Computed values

ErS2 (space group P21/c); DFT (r2SCAN); mean atomic volume 20 Å3/atom